According to r2SCAN+SOC, MoNbTe4 (P-6m2, no. 187) has a DOS within ~0.4 eV of E_F of 0.442 states/eV per atom.

At the r2SCAN level, a neutral nickel antisite on the cobalt site in NiCoGe2 (Pmn2_1, no. 31) (supercell of 32 atoms) shows a DOS within ~0.4 eV of E_F of 0.363 states/eV per atom.